DFT results

crystal  space group  functional  remark  result
ordered Mg<sub>0.5</sub>Hg<sub>0.5</sub>SiP<sub>2</sub>  I-4, no. 82  the Bethe-Salpeter equation for an X-ray absorption spectrum (on r2SCAN's bands)  -  σ<sub>abs</sub> at the first P K-edge XAS peak (BSE) 0.29 Mb
Tb2MgTiO6  P21/c  an optimally tuned hybrid  4f levels left out  calculated E<sub>gap</sub> 5.65 eV
chalcopyrite As<sub>2</sub>BeGe  -  HSEsol  -  electronic dielectric constant 10.56; minimum optical phonon frequency at q = 0 105 cm⁻¹; highest Γ-point phonon frequency including LO–TO splitting 569 cm⁻¹
Ba<sub>2</sub>O<sub>3</sub>Zn  C2/c, no. 15  DD-r2SCANH with spin-orbit coupling  -  calculated E<sub>gap</sub> 5.54 eV
Li<sub>2</sub>Nb<sub>4</sub>O<sub>13</sub>Sr<sub>3</sub>  I4/mmm, no. 139  r²SCAN  -  magnetization M 0.00 μB per atom
Rh<sub>3</sub>Te<sub>4</sub>  C2/m, no. 12  Eliashberg theory (on r2SCAN's linear response, with PBEsol's spin-orbit correction)  -  intrinsic coherence length ξ<sub>0</sub> (r²SCAN, SOC-corrected where applicable) 338 nm; λ⟨ω²⟩ (r2SCAN, with any SOC correction) 108 meV²; α²F-weighted log-average phonon energy from r2SCAN, including any correction for SOC 12.3 meV
BO<sub>3</sub>Rh  R-3c, no. 167  HSE  -  calculated E<sub>gap</sub> 3.14 eV
Cu<sub>2</sub>NbNi<sub>5</sub>  I4/mmm, no. 139  OFR2  -  magnetization M 0.00 μB per atom